{"formula": "hexagonal V3B7", "sg": "P6/m, No. 175", "case": "(12-31) face", "xc": "DFT (r2SCAN)", "surface energy [J/m2]": 2.6}